DFT-HSE06 gives the B–vacancy complex (B_{Al}–v_{N}) in AlN (aluminium nitride) (total magnetization (μB): 0 for q = +1, 1 for q = 0) (remark: such barriers missed their lab check, and real ones can be far lower) a height of the crossing point above the initial-state minimum in the configuration coordinate diagram, electron capture at q = +1 of 0.03 eV and a Marcus-theory energy barrier to electron capture, initial charge +1 of 0.00 eV.
r²SCAN on HSE06 geometries predicts that the Si–Y complex (Si_{Al}–Y_{Al}) in alpha-aluminum(III) oxide (charge 0, spin 1/2, about C3 symmetry, nucleus: Al with 6 O at 1.83 to 2.01 Å, 3.39 Å from the atom with the most spin, mean of 3 alike) (remark: this charge is never the stable one) has a quadrupole coupling constant CQ(²⁷Al) of 3.12 MHz and a Voronoi atomic spin population ρ of 0.002 electrons.
r²SCAN molecular dynamics gives the recoil ejection of MoBr from the surface of clean Mo(110) surface after addition of 4.8 Br/nm² (outward normal recoil on the MoBr moiety as a whole, bridging ligands shared with neighbours included, surface coordination 10 Mo-Mo/2 Br-Mo, Mo 2.13 Å down from the highest atom, 0.84 nm² surface cell, 0 K, 9.63 eV, one trajectory) a magnetic moment summed over the atomic spheres of the MoBr at 171.67 fs of 3.96 μB, a magnetic moment summed over the atomic spheres of the MoBr at 231.67 fs of 4.06 μB and a magnetic moment summed over the atomic spheres of the MoBr at 327.67 fs of 4.08 μB.
PBEsol on HSE06 geometries predicts that the Sn–Zr complex (Sn_{Hf}–Zr_{Hf}) in m-hafnium(IV) oxide (charge -1, spin 1/2, about C1 symmetry, nucleus: Hf with 7 O at 2.06 to 2.23 Å, 4.0 Å from the atom with the most spin) (remark: this charge is never the stable one; the isotropic part lacks core polarization) has an isotropic component of the ¹⁷⁷Hf hyperfine tensor of 7.87 MHz and a dipolar ¹⁷⁷Hf hyperfine coupling constant T (A∥ = a_iso + 2T) of 0.83 MHz.
ωB97M-V//r²SCAN+rVV10 gives the reaction O-VOCl2* + H → O-VOCl* + HCl (ligand's removal by a hydrogen atom; following O-H* + VOCl3 → O-VOCl2* + HCl; the grafted V is bonded to one O of the surface) on hydroxylated α-cristobalite SiO2(101) with 4.9 single silanols per nm² (surface cell area 1.63 nm²) (remark: not checked against measurements) a reactant adsorption energy (negative if bound) of 0.05 eV, a reaction energy from separated reactants to separated products of -2.18 eV, a reaction energy ΔE, separated reactants → adsorbed products (before desorption) of -2.54 eV and an energy of desorption of the gaseous product of 0.36 eV.
PBEsol on r²SCAN geometries predicts that an extra Ir atom in amorphous ZrO2 (charge 0, mean over cells' lowest sites) (remark: not checked against measurements; a learned potential made the glass) has a solution energy referenced to bulk Ir of 3.44 eV and an E_sol vs. isolated Ir atom of -4.93 eV.
HISS gives O_i near the a-ZrO2/a-SiO2 interface (distance to interface 1 = 0.8 Å, in a-ZrO2, CN(O) = 2 at q = +2, CN(Zr) = 3 at q = -2, EF - E_VBM(a-ZrO2) = 0, μ referenced to O2 molecules) (remark: one site in one model; the defect moves or rebonds away from this site; not checked against measurements) an E_form(q = 0) of 1.06 eV.
ωB97M-V/SMD//B3LYP-D4 predicts that the fifth intermediate in the aqueous cleavage of the Si-O bond of Si(NH2)2(OH)-OSiH3 (a cluster model of silicon oxynitride) by H3PO4 with H3O⁺ (3 further explicit waters, etchant at 1 mol/L, its parts already together, associative path; at this point: adduct) has a Wiberg bond index of the Si–O bond to the leaving group of 0.59, an intrinsic atomic orbital partial charge on the central silicon atom of 1.80 e and an intrinsic atomic orbital (IAO) charge of the departing oxygen of -1.00 e.
optB88-vdW//rev-vdW-DF2 gives the elementary step cyclo[CCH2CH2CHCHCHCH2CH]* + O* -> cyclo[CCH2CH2CCHCH2CHCH]* + OH* on the Ir(100) surface (remark: the same calculation in rev-vdW-DF2 missed its lab check) an activation energy relative to the separately adsorbed reactants of 0.93 eV.
harmonic transition-state theory on rev-vdW-DF2 predicts that the (CH3)3CNH2* → CH3C(CH2)(CH3)NH2* + H* step on rhodium(111) carrying 2.5 preadsorbed N,N'-dimethylacetamidinate (Me-amd) ligands per nm² (1.57 nm² cell, Me-amd: N,N'-dimethylacetamidinate) (remark: this method missed its lab check on clean surfaces' barriers; any barrier to entering the layer is left out; may be too fast, as any rise to the separated fragments isn't counted) has a log10 of the reactive sticking probability at 300 °C, assuming no blocking by the layer of -2.1.
r²SCAN ΔSCF on r²SCAN+rVV10 geometries gives an F atom (bonded to C, and to Ru of the surface) of intact adsorbed CF2 on Ru(0001), with a quarter layer of O in hcp hollows (2×2) (coverage 0.99 per nm²) (remark: its lab check passed, but had no case like this; at best metastable, as a reacted form is lower) a F 1s binding energy (referenced to the Fermi level, calibrated to one measured line) of 685.41 eV.
r²SCAN+rVV10 gives an N atom (bonded to 2 N, and to Ti of the surface) of intact adsorbed benzotriazole on clean anatase TiO2(101) surface (surface coverage 0.86 nm⁻²) a lower end of the N–N bond-length range of 1.29 angstrom, a longest N–N bond length of 1.35 angstrom, a length of the N-Ti bond to the substrate of 2.28 angstrom and a vertical position with respect to the top non-H surface atom prior to adsorption of 1.4 angstrom.
LAK on r²SCAN geometries gives a Zn atom (bonded to 4 O; to 5 O without the defect; 3.02 Å from the defect) at an O vacancy (charge +2; the missing O was bonded to 2 In and 2 Zn; nearest metals In at 2.3 Å, In at 2.6 Å, Zn at 2.7 Å, Zn at 3.0 Å and Zn at 3.1 Å) in amorphous In-Ga-Zn oxide (In:Ga:Zn = 2:1:3) (remark: such values missed their lab check; a learned potential made the glass) a ⁶⁷Zn quadrupole coupling constant (C_Q) of -16.4 MHz.
HSE06 on r²SCAN+rVV10 geometries gives zinc blende GaN with As on 2.08% of the anion sites (stress-free, Ga48N47As cell) (remark: not checked against measurements) a VBO vs. wurtzite phase, anion-site alignment of -0.17 eV and a CBM offset from the wurtzite phase with alignment at the anions of -0.20 eV.
PBEsol ΔSCF on r²SCAN geometries gives the Al–Zr complex (Al_{La}–Zr_{La}) in hexagonal lanthanum sesquioxide in #164 (charge -1, atom: Al with 4 O at 1.77 to 1.83 Å, 1 Zr at 3.17 Å and 2 La at 3.23 Å, part of the defect) (remark: such values missed their lab check, which had only other elements) an Al 2p XPS chemical shift vs. Al on the La site (q = 0) of -0.24 eV.
TASK on r²SCAN geometries predicts that MgZnO2 (Pmc21) with H on 3.12% of the O sites (1.3×10²¹ cm⁻³) (ordered alloy, periodic array of neutral dopants, site beside 2 Mg and 2 Zn, at the undoped r2SCAN lattice, site symmetry m, no spin-orbit coupling) (remark: the same calculation in HSE06 missed its lab check; another form is close in energy, and other methods may prefer it) has a computed doping-induced band gap change between the host-like band edges of 0.140 eV.
rev-vdW-DF2//r²SCAN+rVV10 predicts that the etch step (*Ge)GeH3 + H2O(g) → *GeH + GeH3(OH)(g) (H2O breaking the last Ge-Ge back bond) on Ge(111), with one H on each top Ge atom (1.25 nm² cell) (remark: r2SCAN+rVV10 missed its lab check on barriers) has a reaction barrier measured from the adsorbed initial state of 1.43 eV, a TS energy relative to isolated reactants of 1.31 eV, a reverse activation energy relative to the adsorbed products of 0.99 eV and an overall reaction barrier, taken as the greatest climb from any state to a later one on the energy profile including desorption of 1.43 eV.
DFT-HSE06 gives the N–H complex (N_{O}–H_{i}) in cubic yttrium sesquioxide (charge -1, spin 1/2, about C1 symmetry, nucleus: O with 4 Y at 2.21 to 2.28 Å, 4.42 Å from the atom with the most spin) (remark: this charge is never the stable one) a ¹⁷O hyperfine coupling (Axx + Ayy + Azz)/3 of -15.0 MHz, a ¹⁷O dipolar hyperfine coupling T (A∥ = a_iso + 2T) of -3.47 MHz, a quadrupolar coupling constant χ of oxygen-17 of -0.90 MHz, an asymmetry parameter η of 0.87, a Voronoi atomic spin population ρ of 0.066 electrons and a PAW-sphere s spin population of the atom of 0.002 electrons.
DFT-HSE06 gives the Ca–vacancy complex (Ca_{Ga}–v_{Ga}) in GaN (gallium mononitride) (total magnetization (μB): 0 for q = 0, 1 for q = -1) a (0/-) acceptor level above the valence band of 1.73 eV and a (0/-) acceptor level below the conduction band of 1.48 eV.
ωB97M-V/C-PCM//B3LYP-D4 predicts that the aqueous cleavage of the Si-N bond of SiF3-N(CH3)2 (a cluster model of SiCN) by HF (3 further explicit waters, etchant at 1 mol/L, associative path) (remark: this method missed its lab check) has a ΔG(separated reactants → product complex) at 25 °C of -115.9 kJ/mol.
r²SCAN+rVV10 predicts that an isolated slab of 10 cation layers cleaved from bulk rutile GeO2 (P42/mnm) along the (101) plane (no adsorbates) (remark: not checked against measurements) has a surface energy (mean of both faces) of 2.06 J/m2, an energy relative to bulk rutile (P42/mnm) of 298.4 meV per cation and an absolute vacuum-level difference between the two surfaces of 0.01 eV.
r²SCAN-D4//ωB97X-D3(BJ) predicts that gas-phase CH4 activation by Co(CO)3 through oxidative addition to yield CoH(CH3)(CO)3 (remark: the same calculation in ωB97M-V missed its lab check on activation energies) has an activation enthalpy at 298 K relative to the separated reactants on the doublet surface of 64.2 kJ/mol.
transition-state theory on HSE06-D3(BJ)//r²SCAN+rVV10 with a ωB97M-V cluster correction gives the reaction Si-H* + SiH2Me2 → Si-SiHMe2* + H2 (ligand exchange on a hydrogen-ended surface) on Si(100)-(2×1), with one H on each dimer atom (1.18 nm² cell) (remark: not checked against measurements) a log10 k for the surface reaction of the adsorbed reactant (k in s⁻¹, 300 °C) of -8.8 and a log10 k for the surface reaction of the adsorbed reactant (k in s⁻¹, 400 °C) of -5.6.
LAK with a full core hole on r²SCAN geometries gives the mean spectrum of 8 random O atoms in a-In2O3 (sample 5, generated by quenching, no defect introduced, smeared by 1 eV, energy axis anchored to the peak position measured for ZnO) (remark: such values missed their lab check; a learned potential made the glass) an O K-edge XANES onset energy at σ = 0.25 Mb of 531.37 eV, a centre of gravity of the oxygen K-edge X-ray absorption spectrum over 528–548 eV of 538.17 eV, a X-ray absorption peak energy Ep (O K edge, 1st of 2 peaks) of 533.3 eV and an energy of the 2nd of 2 peaks in the O K-edge XANES of 537.6 eV.